First-principles data

Formula, Space group, System, Method, Remark, Highest Γ-point phonon frequency [cm-1]
ordered In0.8Ga0.2As0.2Sb0.8, Imm2, at 6 GPa, PET-OMat-S (machine-learned potential), without LO-TO splitting, 225
half-Heusler HfPtGe, F-43m, +1.2% uniaxial strain along [001], r2SCAN meta-GGA, without LO-TO splitting, 181
MnAlSi, I4mm, -, HISS, without LO-TO splitting, 548
ordered In2As0.5P0.5Bi, I-4, +1.5% biaxial strain in the (001) plane, N12, without LO-TO splitting, 285
CuIn2PSe2, I-4m2, at 2 GPa, GGA-PBEsol, without LO-TO splitting, 323
W2N, P6_3/mmc, -, optB88-vdW, without LO-TO splitting, 548
ordered In0.5Ga0.5As0.5Sb0.5, Pmn2_1, -, GGA-PBEsol, without LO-TO splitting, 245
Cu2ZnGeS3Te, Cm, +1.5% shear strain between [001] and [010], GGA-PBEsol, without LO-TO splitting, 348
ordered BeS0.5Se0.5, I-42d, at 8 GPa, r2SCAN meta-GGA, without LO-TO splitting, 688
HgGa4As4Se, R3m, -, r2SCAN meta-GGA, without LO-TO splitting, 274
zinc-blende MgSe, F-43m, +2.4% biaxial strain in the (111) plane, r2SCAN meta-GGA, without LO-TO splitting, 263
TiV2S4Se2, P-3m1, -, rVV10, without LO-TO splitting, 382
PbSe2, I4/mcm, +0.75% uniaxial strain along [100], optB88-vdW, without LO-TO splitting, 246
SrZnAsH, P3m1, -, MACE-MPA-0+D3(BJ) (machine-learned potential), without LO-TO splitting, 1198
PtRh2Zn, Cmmm, -, MACE-MPA-0 (machine-learned potential), without LO-TO splitting, 213
AgPb2Br5, C2/c, at 1 GPa, GGA-PBEsol, without LO-TO splitting, 144
Ti2VSi3, Amm2, -, GGA-PBEsol, without LO-TO splitting, 411
TaV2Si6, C222, -, GGA-PBEsol, without LO-TO splitting, 440
Pt7Ni2, P-31m, -, r2SCAN meta-GGA, without LO-TO splitting, 202
ordered AlP0.5Sb0.5, P3m1, +1% biaxial strain in the (0001) plane, PET-OMAD-S (machine-learned potential), without LO-TO splitting, 398
ordered Ta1.5Nb0.5CN, Pmm2, -, GGA-PBEsol, without LO-TO splitting, 615
Pb2Ge3C, Cm, -, GGA-PBEsol, without LO-TO splitting, 598
Pb2TeI2, R-3m, -, rVV10, without LO-TO splitting, 112
Ta2Se, P4/nmm, +1% biaxial strain in the (001) plane, r2SCAN+D3(BJ), without LO-TO splitting, 222
BaAu2Ga, R-3m, -, GGA-PBEsol, without LO-TO splitting, 166
LaPt2Zn2, P4/mmm, -, HSE06 hybrid DFT, without LO-TO splitting, 224
BiCuHfS4, Imma, -, PET-OMAD-S (machine-learned potential), without LO-TO splitting, 339
Co5Pd, P-3m1, at 10 GPa, CHGNet 0.3.0 (machine-learned potential), without LO-TO splitting, 270
CuSn, P6/mmm, -, vdW-DF2, without LO-TO splitting, 170
Hf3C2N, P-3m1, +3.6% shear strain between [0001] and [1-100], r2SCAN meta-GGA, without LO-TO splitting, 671
TeSe3O12, P2, +3% shear strain between [001] and [010], GGA-PBEsol, without LO-TO splitting, 733
AgRuAu2, I-4m2, -, r2SCAN meta-GGA, without LO-TO splitting, 180